Simulation summary

Sr3Ir2O7 [I4/mmm] was studied in r2SCAN meta-GGA, where its intensity reflection coefficient at 450 nm equals 17 %, its intensity reflection coefficient at 550 nm equals 15 %, its intensity reflection coefficient at 633 nm equals 11 % and its intensity reflection coefficient at 650 nm equals 10 %.

Within r2SCAN meta-GGA, Zr₂Pt₂In [P4/mbm] is found to have an intensity reflection coefficient at 450 nm of 51 %, an intensity reflection coefficient at 550 nm of 53 %, an intensity reflection coefficient at 633 nm of 52 % and an intensity reflection coefficient at 650 nm of 52 %.